Simulation summary

Calculations on the splitting of CrO2(NH2)2⁺ in vacuum into neutral CrO2(NH2) and the NH2 cation with ωB97M-V//ωB97X-D3(BJ) (remark: not checked against measurements; unsure, as CCSD(T) disagrees; the double hybrid and the other functionals disagree; spin-contaminated) yield a dissociation energy at 0 K of 4.39 eV.